Calculated properties

formula  case  functional  remark  result
Cl⁻ formation from gaseous RhCl2(NH2) by electron-induced ion-pair dissociation, leaving RhCl(NH2)⁺  -  ωB97M-V//ωB97X-D3(BJ)  not checked against measurements; a ground state's spin is unsure  thermochemical threshold at 0 K 7.86 eV
amorphous carbon hydrogenated to 36 at.% H (model composition C96H54)  one HCl molecule, at one cell's lowest site, centred 2.35 Å from the nearest atom of the undisturbed glass, closest contact H to H 2.25 Å  PBE0-D3(BJ) on r²SCAN+rVV10 geometries  not checked against measurements; the glass is a bond-switching model; for the intact gas, which may also react with the glass  solution energy (relative to the free gas, negative if bound) -0.29 eV
(110)-oriented IrAl with Al(N(CH3)2)2Cl adsorbed on its Al/Ir-terminated surface  -  optB88-vdW//rev-vdW-DF2  the same calculation in rev-vdW-DF2 missed its lab check on binding energies  G_ads (harmonic), 10 Pa, 200 °C -1.54 eV; G_ads (harmonic), 10 Pa, 300 °C -1.22 eV; G_ads (harmonic), 10 Pa, 400 °C -0.91 eV
polar orthorhombic (Pca21) Hf0.5Zr0.5O2 with Sc on 6.25% of the cation sites and Ta on 6.25% of the cation sites  stress-free, one quasi-random Hf14Zr14Sc2Ta2O64 cell  r²SCAN+rVV10  -  Z*(Sc), mean 4.03 e; Z*(Hf), mean 5.26 e; Z*(Zr), mean 5.34 e; Z*(Ta), mean 6.23 e; Z*(O), mean -2.64 e
V_O in amorphous In-Zn-O (In:Zn = 1:3 at. ratio)  mean over sites  HISS  a learned potential made the glass; not checked against measurements; leaves out sites that trap nothing, so probably too deep for the whole film; some of its traps are shallow in r2SCAN, and may ionise in a larger cell  transition level (+2/0) below E_c -0.04 eV; trap depth below E_C of the (+2/0) level, after any downhill migration hop in each charge state -0.16 eV; thermodynamic +2/0 transition level measured down from the CBM, both charges on a single site 0.13 eV
H-terminated Ge(100)-(2×1) (one H per dimer atom)  band of the Ge-Cl stretch of Cl bonded to Ge (one mode per cell) at the reacting site after the step Ge-H* + HfCl4 → Ge-Cl* + HfHCl3, 1.3 nm² cell  rev-vdW-DF2  the product may have lower forms  d_avg of the bonds involved in the stretching mode 2.215 Å
isolated system of one neutral vanadium atom and one neutral lutetium atom  lowest electronic state found, relative to the separate atoms  scalar-relativistic PBE0  not checked against measurements  interaction potential at an internuclear distance of 0.7 Å 619.0 eV; interaction potential at an internuclear distance of 0.8 Å 354.4 eV; interaction potential at an internuclear distance of 0.9 Å 206.2 eV; interaction potential at an internuclear distance of 1 Å 123.6 eV; interaction potential at an internuclear distance of 1.1 Å 76.21 eV; interaction potential at an internuclear distance of 1.2 Å 47.59 eV
otherwise hydrogen-covered silicon (110) face  band of the torsion of SiH bonded to Si (mixed with the wag of H bonded to two Si; one mode per cell) at the reacting site after the step Si2H5* → SiH* + SiH4(g) (at two bonded surface atoms (Si-Si2H5 and Si-H)), 1.3 nm² cell  r²SCAN+rVV10  the product may have lower forms; less sure, as it couples to atoms that were held  band position (harmonic approximation) 451 cm-1; harmonic wavenumber after deuteration (H → D) 332 cm-1
amorphous In-Ga oxide (In:Ga = 3:1)  In atom (bonded to 6 O at 2.09 to 2.39 Å) (the lower in coupling of 2 such), defect-free, quenched sample 2  HSE06 on r²SCAN geometries  such values missed their lab check, which had only other elements; a learned potential made the glass  ¹¹⁵In C_Q -235 MHz
GaN  Mg_Ga center, charge 0, spin 1/2, about C1 symmetry, nucleus: Ga with 4 N at 1.90 to 1.96 Å, 1.9 Å from the atom with the most spin, mean of 2 alike  PBEsol on HSE06 geometries  may not be the lowest state of this charge; the cell is far too small for this state; not a gapped ground state in this method  ⁶⁹Ga quadrupolar coupling constant C_Q -11.1 MHz; integrated spin magnetization in the atom's Voronoi volume 0.000 electrons
Al on Ti's site in a stack of monoclinic ZrO2(010) between TiN(001) electrodes  in the electrode's outer plane at interface 1, at a site bonded to 5 N + 1 O, 9.2×10¹³ per cm²  DFT-r2SCAN  one site in one model; only its sign was checked against measurements  change in n-type Schottky barrier height, ΔSBH_n (positive with rising EWF) 0.01 eV
gas-phase reaction Hf(MeCp)(NMe2)3 → Hf(MeCp)(NMe2)2 + NMe2  -  a collision-limit estimate on r²SCAN-D4//PBE0-D3(BJ)  not checked against measurements  log10(k∞,max/s⁻¹) at 200 °C -18.2; log10(k∞,max/s⁻¹) at 300 °C -11.6; log10(k∞,max/s⁻¹) at 400 °C -6.9
the reaction BH2F* → BHF* + H* on Rh(211)  -  rev-vdW-DF2  further bonds break past the saddle  d_TS(B-H), breaking bond 1.79 Å; ν_imag of the transition state (magnitude, slab frozen) 311 cm-1; Bader charge on the adsorbate in the transition state (net) 0.07 e; zero-point energy contribution to the forward activation barrier -0.06 eV
tetragonal ZrO2  Pd_i center  DD-RSH-CAM  a lower state may be missing; this method missed its lab check on levels  luminescence band width at room temperature for capture of a hole by the defect with charge +1 0.80 eV
interstitial H near the interface of pseudomorphic Si0.5Ge0.5 on Si(001)  1.4 Å into the Si0.5Ge0.5 from interface 1, bonded to 1 Ge + 1 Si at charge +1, bonded to 1 Si at charge -1  TASK  one site in one model; a metastable level in HSE06; its depth differs with its charge; the same calculation in HSE06 missed its lab check  (+1/0) charge transition level above the VBM of Si0.5Ge0.5 0.32 eV
the aqueous cleavage of the Si-N bond of SiH(OH)2-NHSiH3 (a cluster model of silicon nitride) by H3PO4  3 further explicit waters, etchant at 1 mol/L, associative path  LC-ωPBE-D3(BJ)/SMD//B3LYP-D4  this method missed its lab check; ωB97M-V's Si-N barriers are far below those from measured etch rates  ΔG‡(25 °C, largest rise from reactants or any earlier minimum) 40.9 kJ/mol; log10 of the Eyring rate constant per bond (s⁻¹) at 25 °C and 1 M etchant 5.6